First-principles data

HSE06 gives Cl on O's site next to La on Zr's site in monoclinic ZrO2 (P21/c) (charge -1, spin 1/2, on the O site with 3 Zr at a mean 2.09 Å, about C1 symmetry, nucleus: Zr with 7 O at 2.05 to 2.28 Å, 5.57 Å from the atom with the most spin) (remark: hardly checked against measurements for such a metal; the orbital term is left out, and may be large; the isotropic part lacks core polarization) an axial ⁹¹Zr hyperfine coupling b (A∥ = a + 2b) of 0.29 MHz.

r²SCAN on HSE06 geometries gives C on O's site next to La on Hf's site in HfZrO4 (Pc) (polar orthorhombic phase, Hf and Zr in alternate (001) planes, charge 0, spin 1/2, on the O site with 2 Hf and 2 Zr at a mean 2.19 Å, about C1 symmetry, nucleus: Zr with 7 O at 2.00 to 2.58 Å and 1 C at 2.15 Å, 2.15 Å from the atom with the most spin) (remark: this charge is never the stable one; the isotropic part lacks core polarization; in a test radical the isotropic part was over 25% off the all-electron value) an axial ⁹¹Zr hyperfine coupling b (A∥ = a + 2b) of -1.36 MHz.